{"compound": "Th3P4-type Sb₄Th₃", "method": "r2SCAN", "density [g/cm³]": 9.27, "energy above competing phases [meV/atom]": -88, "cohesive energy [eV/atom]": 5.11}
{"compound": "Bi₂HgTe₄", "space_group": "P3̄m1", "method": "r2SCAN+rVV10", "calculated least direct gap [eV]": 0.47}
{"compound": "Fe₂Ru₂SbSnTi₂", "space_group": "R3̄m", "method": "r2SCAN", "energy of formation [eV per atom]": -0.34}
{"compound": "SrZn2OS2", "space_group": "Imm2", "method": "HSE06", "net moment [μB per atom]": 0.00}
{"compound": "orthorhombic dicalcium germanide", "method": "HSE06", "energy of formation [eV per atom]": -0.65}
{"compound": "Co₂MgY", "space_group": "Pmma", "method": "r2SCAN", "volume [Å³ per atom]": 18.3}
{"compound": "lanthanum copper oxyselenide", "space_group": "P4/nmm", "method": "PBE", "energy of formation [eV per atom]": -2.00}
{"compound": "LiMn₂NSn", "space_group": "P4/mmm", "method": "r2SCAN", "density [g/cm³]": 6.17, "energy above competing phases [meV/atom]": -4, "cohesive energy [eV/atom]": 3.65, "states at Fermi level [per eV per atom]": 0.36}
{"compound": "TcF6", "space_group": "R-3m", "method": "r2SCAN+rVV10", "largest atomic moment [μB]": 0.52, "magnetisation [T]": 0.00, "lead of parallel spins over the best other order [meV per magnetic atom]": -1}
{"compound": "AlLaPt", "space_group": "P6₃/mmc", "method": "r2SCAN", "calculated band gap [eV]": 0.00}
{"compound": "brownmillerite-type Fe₂O₅Sr₂", "space_group": "Ima2", "method": "r2SCAN+rVV10", "density [g/cm³]": 5.07, "energy above competing phases [meV/atom]": -17, "cohesive energy [eV/atom]": 5.55}
{"compound": "Cs₂HgSn", "space_group": "Cmcm", "method": "PBE", "volume [Å³ per atom]": 48.5}